1. OH-containing amorphous SiO2 (OH/Si molar ratio 1/6, cell composition Si36O75H6), one N2 molecule: PBE0-D3(BJ) on r2SCAN+rVV10 geometries (remark: not checked against measurements; the glass is a bond-switching model; in some cells the top is approximate, as no saddle converged, or the barrier is only a lower bound for its path) barrier to permeation (highest point of the easiest path through the glass, relative to the free gas, median over 5 cells) 0.84 eV, barrier to diffusion (highest point of the easiest path through the glass, relative to the lowest site, median over 5 cells) 1.07 eV
2. borophosphosilicate glass with a 3:2:14 molar ratio of boron to phosphorus to silicon (model composition Si28B6P4O75), one Ne atom: r2SCAN+rVV10 (remark: not checked against measurements; the glass is a bond-switching model; in some cells the top is approximate, as no saddle converged) barrier to permeation (highest point of the easiest path through the glass, relative to the free gas, median over 5 cells) 0.22 eV, barrier to permeation with zero-point energy (highest point of the easiest path through the glass, relative to the free gas, median over 5 cells) 0.24 eV, barrier to diffusion (highest point of the easiest path through the glass, relative to the lowest site, median over 5 cells) 0.37 eV, barrier to diffusion with zero-point energy (highest point of the easiest path through the glass, relative to the lowest site, median over 5 cells) 0.38 eV